Formula	Symmetry	System	Method	Remark	Result
TaPd	P4/nmm	(100) surface, 6.6 Å film	r²SCAN+SOC	-	surface energy per unit area 2.72 J/m²
orthorhombic BaO8Cl2	Fddd, no. 70	V_Ba^0 center, 44-atom supercell	DFT-PBEsol	-	total spin moment m_s of the cell 2 Bohr magnetons; maximum site-projected spin moment 0.095 Bohr magnetons
trigonal Hf2ZrS4Te2	P3m1, no. 156	Hf_Zr^0 center, 36-atom supercell	rVV10	-	density of electronic states g(E) within roughly 0.4 eV on either side of the Fermi level 0.254 states/eV per atom
tetragonal Mg2PdBi	P4/mmm, no. 123	Ag_Mg center, site fraction 1/16	DFT-PBEsol	-	density of electronic states g(E) within roughly 0.4 eV on either side of the Fermi level 0.348 states/eV per atom
orthorhombic Sc2InN3	Pmmm, no. 47	Sc_In^0 center, pure-element reservoirs, 48-atom supercell	DFT-HSE06	doubtful: it includes the strain energy of another functional's geometry	E_f -4.92 eV
Mn2CoAl	P4mm	(110) surface, 4.0 Å film	DFT-HSE06	doubtful	spin polarisation near the Fermi level 1.00 %
LaRuIn4	-	(001) film, about 15 Å thick (on the ordered crystal's own axes), with Ga for the outermost In	DFT-PBEsol	doubtful: the average over energy may be far from the value at the Fermi level itself, and can even change the other way	density of electronic states g(E) within roughly 0.2 eV on either side of the Fermi level 0.523 states/eV per atom
tetragonal Ru2NiB2	P4/mbm, no. 127	-	DFT-PBEsol	-	density of electronic states g(E) within roughly 0.4 eV on either side of the Fermi level 0.635 states/eV per atom
monoclinic K2HgTe2	C2/m, no. 12	(010) face, t_film = 3.5 Å	DFT-HSE06	-	computed bandgap energy 2.61 eV
rhombohedral Ni2Se3	R-3c, no. 167	-	AM05	doubtful: it includes the strain energy of another functional's geometry	E_form -0.22 eV atom⁻¹
trigonal GeSeTe	P3m1, no. 156	freestanding sheet, 4 monolayers	rMS-RPBEl	-	density of electronic states g(E) within roughly 0.2 eV on either side of the Fermi level 0.562 states/eV per atom
Nb6Ru7	R-3m	-	SevenNet-l3i5 (machine-learned potential)	-	E_form -0.15 eV atom⁻¹
rhombohedral ordered Mg0.25Hg0.75Te	R3m, no. 160	(11-20) face, t_film = 11.5 Å	DFT-HSE06	-	E_vac − E_VBM 5.49 eV
monoclinic Zr8C3N4	C2/m, no. 12	V_Zr^0 center (next to 3 C and 3 N), 30-atom supercell	DFT-PBEsol	-	density of electronic states g(E) within roughly 0.4 eV on either side of the Fermi level 0.308 states/eV per atom
Mg2ZnSi	Amm2	(010) surface, 11.7 Å film	DFT-r2SCAN	-	surface energy per unit area 0.95 J/m²
tetragonal Ca2Ni3AgSb4	P-4m2, no. 115	-	DFT-HSE06	-	density of electronic states g(E) within roughly 0.4 eV on either side of the Fermi level 0.359 states/eV per atom